Calculated properties

- amorphous indium-gallium oxide (3:1 In:Ga), In atom (bonded to 5 O; 3.75 Å from the defect) at an O vacancy holding two H (charge 0; as two H on metals; the missing O was bonded to 2 In and 2 Ga; nearest metals Ga at 1.8 Å, In at 2.3 Å, Ga at 2.5 Å, In at 2.6 Å and Ga at 3.5 Å): LAK on r2SCAN geometries (remark: such values missed their lab check, which had only other elements; a learned potential made the glass) ¹¹⁵In C_Q -246 MHz
- amorphous oxide with a metal composition of In:Ga:Zn = 1:1:2, In atom (bonded to 5 O; to 6 O without the defect; 2.95 Å from the defect) at interstitial H (charge -1; as a hydroxyl; nearest metals Zn at 2.5 Å, Zn at 2.6 Å, Ga at 2.7 Å, In at 2.9 Å and Zn at 3.0 Å): r2SCAN (remark: such values missed their lab check, which had only other elements; a learned potential made the glass; metals trap two of the electrons, and in HSE06 such forms are almost never as stable as charge +1; includes a lasting rearrangement of the glass) ¹¹⁵In C_Q -239 MHz, quadrupole asymmetry parameter η 0.71
- a-InGaZnO4 (low density, 5.53 g/cc), In atom (bonded to 5 O; 3.81 Å from the defect) at an O vacancy (charge 0; the missing O was bonded to 2 In and 2 Ga; nearest metals Ga at 1.8 Å, In at 1.9 Å, Ga at 2.4 Å, In at 2.6 Å and Ga at 3.4 Å): r2SCAN (remark: such values missed their lab check, which had only other elements; a learned potential made the glass) ¹¹⁵In C_Q -223 MHz, quadrupole asymmetry parameter η 0.56
- amorphous In-Zn oxide (In:Zn = 5:1), In atom (bonded to 5 O; 3.63 Å from the defect) at interstitial H (charge -1; as a hydroxyl; nearest metals In at 2.6 Å, In at 3.0 Å, In at 3.0 Å, In at 3.3 Å and In at 3.3 Å): r2SCAN (remark: such values missed their lab check, which had only other elements; a learned potential made the glass; the structure isn't a minimum in HSE06; it may ionize in a larger cell; metals trap two of the electrons, and in HSE06 such forms are almost never as stable as charge +1; includes a lasting rearrangement of the glass) ¹¹⁵In C_Q 222 MHz, quadrupole asymmetry parameter η 0.35